First-principles data

With PBEsol on r2SCAN+rVV10 geometries, we obtain for Pmn21-HfO<sub>2</sub> (polar orthorhombic) as a freestanding (100) slab 8 cation layers thick (reference cell for hkl: 3.4 × 5.1 × 3.8 Å, adsorbate loading per face: 2 H<sub>2</sub>O per 39 Å²) (remark: not checked against measurements) an energy relative to the bulk monoclinic (P21/c) phase and free H2O at 0 K of 199.3 meV per cation and an energy of the crystal that it was cut from relative to the bulk monoclinic (P21/c) phase of 115.1 meV per cation.
Calculations on an isolated slab with 5 metal-atom layers built from bulk P42/nmc Hf<sub>0.5</sub>Zr<sub>0.5</sub>O<sub>2</sub> in the (101) orientation (hkl relative to a 3.6 Å × 3.6 Å × 5.2 Å cell, alternating Hf and Zr cation planes, each surface covered with 5 H<sub>2</sub>O per 45 Å² cell) with r2SCAN on r2SCAN+rVV10 geometries (remark: not checked against measurements; it may have no barrier to the lower form; only metastable) yield an energy relative to the bulk monoclinic (P21/c) phase and free H2O at 0 K of -43.6 meV per cation.